DFT-r2SCAN run on In2Mg2SrBa (P-3m1, #164) finished: bulk modulus K = 30 GPa
DFT-r2SCAN run on NbLuBa2O6 (Fm-3m, #225) finished: bulk modulus K = 154 GPa
DFT-r2SCAN run on SnZn2Sc5 (I4/mcm, #140) finished: bulk modulus K = 75 GPa
DFT-r2SCAN run on USc6O12 (R-3, #148) finished: bulk modulus K = 169 GPa
DFT-r2SCAN run on Ni5ScP2 (Immm, #71) finished: bulk modulus K = 187 GPa
r²SCAN+rVV10 run on La4BiAs2 (Cmcm) finished: bulk modulus K = 57 GPa
DFT-r2SCAN run on Zn2OS (I-42d, #122) finished: bulk modulus K = 108 GPa
r²SCAN+rVV10 run on CdAg2SiTeSe3 (Cm, #8) finished: bulk modulus K = 48 GPa
DFT-r2SCAN run on GaZn4Ag3La2 (P-4m2, #115) finished: bulk modulus K = 76 GPa
DFT-r2SCAN run on Pt5MgGe (P4/mmm, #123) finished: bulk modulus K = 201 GPa
DFT-r2SCAN run on Co2Sc3Ge3 (Cmcm, #63) finished: bulk modulus K = 115 GPa
DFT-r2SCAN run on MoCrC (P21/c) finished: bulk modulus K = 208 GPa